NpMn2Si2 (I4/mmm): calculated and measured properties

### Lattice constant a
| source | value | notes |
|---|---|---|
| expt. | 3.895 Å | ThCr2Si2 type |
| DFT (PBEsol) | 3.794 Å | calculated |

### Lattice constant c
| source | value | notes |
|---|---|---|
| expt. | 9.538 Å | ThCr2Si2 type |
| DFT (PBEsol) | 10.3 Å | calculated |